Calculated properties

Ca3PtO6 (R-3) was studied in r2SCAN, where its average volume per atom equals 13.9 Å³ per atom.